{"compound": "zinc-blende GaP", "space_group": "F-43m", "system": "Cd on Ga's site next to interstitial H, charge -1, spin 1/2, about C3v symmetry, nucleus: P with 3 Ga at 2.32 to 2.33 Å and 1 Cd at 2.50 Å, 5.6 Å from the atom with the most spin, mean of 3 alike", "method": "hybrid DFT (HSE06)", "remark": "this charge is never the stable one; the isotropic part lacks core polarization", "³¹P A-tensor principal component of least magnitude [MHz]": 44.4, "³¹P principal hyperfine coupling constant (intermediate in magnitude) [MHz]": 45.2, "largest-magnitude eigenvalue of A(³¹P) [MHz]": 57.1}